Computed values

| Formula | Space group | System | Theory | Remark | Surface energy γ [J/m2] |
|---|---|---|---|---|---|
| ScAg4 | I4/m | (110) surface, 9.2 Å film | r2SCAN+SOC | doubtful: it includes the strain energy of another functional's geometry | 1.32 |
| MgPd4Sc2Sn (11-20) | No. 166 | film thickness 6.8 Å | DFT (PBEsol) | - | 1.31 |
| Au2PdTi (001) | No. 59 | film thickness 9.9 Å | EAM (force field) | - | 1.11 |
| Mg3SeTe2 | Cc | (010) surface, 13.3 Å film | WC | doubtful: it includes the strain energy of another functional's geometry | 0.47 |
| Cu2O3 (110) | No. 43 | film thickness 3.7 Å | r2SCAN+rVV10 | - | 1.94 |
| Ge2O6Zr (10-11) | No. 162 | film thickness 12.4 Å | DFT-LDA | doubtful: it includes the strain energy of another functional's geometry | 1.39 |
| Nb5Bi | Cmmm | (100) surface, 4.6 Å film | rMS-RPBEl | doubtful: it includes the strain energy of another functional's geometry | 1.70 |
| FeGeNb (100) | No. 62 | film thickness 12.5 Å | TM | doubtful: it includes the strain energy of another functional's geometry | 3.04 |
| Ti2SnN | P63/mmc | (11-20) surface, 7.8 Å film | PET-OMAD-S (machine-learned potential) | - | 1.73 |
| N4V3W3 (110) | No. 99 | film thickness 6.1 Å | r2SCAN+SOC | doubtful: it includes the strain energy of another functional's geometry | 1.94 |
| SrCaNF | R3m | (11-20) surface, 10.8 Å film | DFT (PBEsol) | - | 1.04 |
| AgGeSc (10-10) | No. 189 | film thickness 13.8 Å | DFT-LDA | doubtful: it includes the strain energy of another functional's geometry | 1.58 |
| Ni7Zn3 | C2/m | (110) surface, 10.3 Å film | DFT (PBEsol) | - | 2.37 |
| Cs2NiCl5 | I4mm | (100) surface, 14.4 Å film | DFT (PBEsol) | - | 0.12 |
| P2Zn (100) | No. 33 | film thickness 4.6 Å | r2SCAN+D3(BJ) | - | 0.78 |
| Au2In2Pd3Sn (11-20) | No. 160 | film thickness 4.4 Å | GAM | doubtful: it includes the strain energy of another functional's geometry | 0.54 |
| In2PdSc (001) | No. 63 | film thickness 14.5 Å | MACE-MPA-0 (machine-learned potential) | - | 1.03 |
| PtV11 (001) | No. 71 | film thickness 6.2 Å | r2SCAN meta-GGA | - | 3.16 |
| Al6Au2Pd (001) | No. 71 | film thickness 12.6 Å | MS0 | doubtful: it includes the strain energy of another functional's geometry | 1.35 |
| MgSc4Y5 (101) | No. 123 | film thickness 10.2 Å | r2SCAN meta-GGA | doubtful: it includes the strain energy of another functional's geometry | 1.10 |
| Ba2I2MgS2 (100) | No. 139 | film thickness 5.0 Å | r2SCAN+rVV10+SOC | doubtful: it includes the strain energy of another functional's geometry | 0.47 |
| GePb4Te5 (100) | No. 79 | film thickness 15.0 Å | vdW-DF2 | doubtful: it includes the strain energy of another functional's geometry | 0.24 |
| CoNb2Si2 (010) | No. 12 | film thickness 7.3 Å | r2SCAN meta-GGA | - | 2.87 |
| CuO (100) | No. 87 | film thickness 10.3 Å | HSE06 hybrid DFT | doubtful: it includes the strain energy of another functional's geometry | 0.32 |